DFT results

Ag2CdHfS2Te2 (space group Fmm2) was studied in HISS, where its average volume per atom equals 28.9 Å³ per atom.